DFT results

Cs5CuBi2 (space group R-3m) by r2SCAN+rVV10 shifted to the HSE06 gap → computed onset above band gap 0.59 eV, onset of direct absorption at 10 per μm 1.93 eV, direct absorption at 589 nm 16 per μm, efficiency of an ideal solar cell 0.5 μm thick by direct absorption 16.9 %
FeV5O12 (space group P1) by r2SCAN+U shifted to the HSE06 gap → computed onset above band gap 0.13 eV, onset of direct absorption at 10 per μm 1.14 eV, direct absorption at 589 nm 17 per μm, efficiency of an ideal solar cell 0.5 μm thick by direct absorption 24.3 %
TlCaSbI6 (space group P312) by r2SCAN+rVV10 shifted to the HSE06 gap → computed onset above band gap 0.32 eV, onset of direct absorption at 10 per μm 2.99 eV, direct absorption at 589 nm 0.00 per μm, efficiency of an ideal solar cell 0.5 μm thick by direct absorption 5.8 %
Ca2GeP2 (space group Cmc21) by r2SCAN shifted to the HSE06 gap → computed onset above band gap 0.40 eV, onset of direct absorption at 10 per μm 1.90 eV, direct absorption at 589 nm 22 per μm, efficiency of an ideal solar cell 0.5 μm thick by direct absorption 15.6 %
C9H8BrNO2 (space group P-1) by r2SCAN+rVV10 shifted to the HSE06 gap → computed onset above band gap 0.09 eV, onset of direct absorption at 10 per μm 2.85 eV, direct absorption at 589 nm 0.00 per μm, efficiency of an ideal solar cell 0.5 μm thick by direct absorption 7.1 %
Na7Al2Sb5 (space group P21/m) by r2SCAN+rVV10 shifted to the HSE06 gap → computed onset above band gap 0.65 eV, onset of direct absorption at 10 per μm 2.10 eV, direct absorption at 589 nm 10 per μm, efficiency of an ideal solar cell 0.5 μm thick by direct absorption 14.7 %
CaMnPH (space group P4/nmm) by r2SCAN shifted to the HSE06 gap → computed onset above band gap 0.29 eV, onset of direct absorption at 10 per μm 2.10 eV, direct absorption at 589 nm 10 per μm, efficiency of an ideal solar cell 0.5 μm thick by direct absorption 23.6 %
CuZnO(AsO4) (space group Pnnm) by r2SCAN shifted to the HSE06 gap → computed onset above band gap 0.05 eV, onset of direct absorption at 10 per μm 2.43 eV, direct absorption at 589 nm 0.00 per μm, efficiency of an ideal solar cell 0.5 μm thick by direct absorption 18.6 %
Rb2LaHgF8 (space group P-1) by r2SCAN shifted to the HSE06 gap → computed onset above band gap 0.38 eV, onset of direct absorption at 10 per μm 3.40 eV, direct absorption at 589 nm 0.00 per μm, efficiency of an ideal solar cell 0.5 μm thick by direct absorption 8.8 %
Ca2Sb2S5 (space group P21/c) by r2SCAN+rVV10 shifted to the HSE06 gap → computed onset above band gap 0.00 eV, onset of direct absorption at 10 per μm 2.63 eV, direct absorption at 589 nm 0.00 per μm, efficiency of an ideal solar cell 0.5 μm thick by direct absorption 19.5 %
TlMnCrI6 (space group P312) by r2SCAN+U+rVV10 shifted to the HSE06 gap → computed onset above band gap 0.27 eV, onset of direct absorption at 10 per μm 1.94 eV, direct absorption at 589 nm 5.4 per μm, efficiency of an ideal solar cell 0.5 μm thick by direct absorption 24.9 %
LiAgS4O14 (space group P-1) by r2SCAN shifted to the HSE06 gap → computed onset above band gap 0.01 eV, onset of direct absorption at 10 per μm 2.38 eV, direct absorption at 589 nm 0.00 per μm, efficiency of an ideal solar cell 0.5 μm thick by direct absorption 15.2 %